Calculated properties

## tetragonal lanthanum vanadate(100) slab [I4_1/amd], d_slab = 7.5 Å
r2SCAN results
ionization potential: 7.31 eV

## rock-salt AgCl [Fm-3m], (001) surface, 8.4 Å film
PBE results
ionization potential: 5.60 eV
experimental value: AgCl (Fm-3m): ionisation energy = 7.55 eV (UPS)

## rhombohedral HgMgS2(11-20) slab [R3m], d_slab = 8.3 Å
HSE06@PBE results
ionization potential: 6.77 eV

## Al6C3SeS2, film, in (10-10) orientation,, ~10 Å slab cut parallel to {11-20} of the hexagonal parent structure, with In occupying the outermost Al sites
SCAN results
ionization potential: 4.68 eV